Simulation summary

Q: What does LDA give for CdAg2C2O6 (P-3, No. 147)?
A: The electron effective mass is 0.55 electron masses.

Task: estimate the LDA result for Cd5Mg2Te7 (R3m).
Answer: electron effective mass 0.07 electron masses

Q: What does HSE06 give for ilmenite-type ZnTiO3 (+1% uniaxial strain along [0001])?
A: The electron effective mass is 2.63 electron masses.

Task: estimate the LDA result for Sr4PbSnS6 (C2/m, No. 12) (remark: doubtful).
Answer: electron effective mass 0.21 electron masses

Q: What does optB86b-vdW give for C2H8ClN5O (P-1, No. 2) (remark: doubtful)?
A: The electron effective mass is 4.48 electron masses.

Task: estimate the rVV10 result for C6H4BCl3N2Te (C2/m, No. 12) (on the lattice of C6H4BCl3N2Se).
Answer: electron effective mass 1.87 electron masses

Task: estimate the PBEsol+D3 result for O2ClF (Cc) (remark: doubtful).
Answer: electron effective mass 3.11 electron masses

Q: What does r2SCAN give for BaHfAsPO8 (Cm) (remark: doubtful)?
A: The electron effective mass is 1.60 electron masses.

Task: estimate the LDA result for CdSbO2F (P2_1/m, No. 11).
Answer: electron effective mass 0.80 electron masses

Task: estimate the HSE06+D3(BJ) result for C16H16N2S4 (P-1) (remark: doubtful).
Answer: electron effective mass 3.67 electron masses

Task: estimate the vdW-DF-cx result for α-CdP2 (at 1 GPa).
Answer: electron effective mass 0.50 electron masses

Task: estimate the MS2 result for LiGaO2 (R-3m, No. 166).
Answer: electron effective mass 0.33 electron masses

Q: What does r2SCAN give for Au2CuAsO4 (P1) (remark: doubtful: the gap is so narrow that the bands may be inverted)?
A: The electron effective mass is 0.72 electron masses.

Task: estimate the HSE06+D3 result for C5FeO5 (C2/c, No. 15) (at 3 GPa) (remark: doubtful: two programs disagree under rVV10).
Answer: electron effective mass 3.04 electron masses

Q: What does LDA give for Ca2AsI (P3m1) (+2.25% shear strain between [0001] and [1-100]) (remark: doubtful)?
A: The electron effective mass is 0.68 electron masses.

Q: What does PBEsol+D3(BJ) give for C4H5BrClN3 (P-1) (at 1.5 GPa) (remark: doubtful)?
A: The electron effective mass is 4.77 electron masses.

Q: What does LDA give for CsAuS2O8 (P-1, No. 2) (remark: doubtful)?
A: The electron effective mass is 4.46 electron masses.

Task: estimate the PBEsol result for MgHgBeS3 (P3m1, No. 156).
Answer: electron effective mass 0.19 electron masses

Q: What does r2SCAN+D3(BJ)-ATM give for C16H11ClO (P1, No. 1) (+1% biaxial strain in the (001) plane) (remark: doubtful)?
A: The electron effective mass is 5.80 electron masses.

Task: estimate the LDA result for C18F12 (C2/c) (remark: doubtful).
Answer: electron effective mass 7.09 electron masses

Task: estimate the WC result for YSc3O6 (R-3).
Answer: electron effective mass 1.40 electron masses

Q: What does PBEsol give for Ba2SrSb2 (P-3m1, No. 164)?
A: The electron effective mass is 0.18 electron masses.

Q: What does r2SCAN give for Y3GaO6 (Cmc2_1, No. 36) (at 2.5 GPa)?
A: The electron effective mass is 0.49 electron masses.

Task: estimate the rVV10 result for C12H10Cl2HgN2O4 (P-1, No. 2).
Answer: electron effective mass 5.48 electron masses

Task: estimate the r2SCAN+rVV10 result for FrRbMnF5 (Pmmm, No. 47) (remark: doubtful).
Answer: electron effective mass 8.68 electron masses

Q: What does r2SCAN give for gamma-Bi2Sn2O7 (+2% biaxial strain in the (110) plane)?
A: The electron effective mass is 0.40 electron masses.

Task: estimate the r2SCAN+D3(BJ)-ATM result for C7H5Br2NO2 (P-1, No. 2) (at 2 GPa) (remark: doubtful).
Answer: electron effective mass 4.91 electron masses

Task: estimate the vdW-DF3-opt2 result for PbHgSe2 (I-42d).
Answer: electron effective mass 0.42 electron masses

Q: What does PBEsol+SOC give for Zn2SSe (P3m1, No. 156)?
A: The electron effective mass is 0.14 electron masses.

Task: estimate the r2SCAN+rVV10 result for Y3Lu3Ta2O14 (C2) (+3.6% shear strain between [010] and [001]).
Answer: electron effective mass 1.15 electron masses

Q: What does rev-vdW-DF2 give for Ga5Al3Se7S (P3m1, No. 156)?
A: The electron effective mass is 0.20 electron masses.

Task: estimate the r2SCAN result for Ag3PSe4 (Pmn2_1, No. 31).
Answer: electron effective mass 0.18 electron masses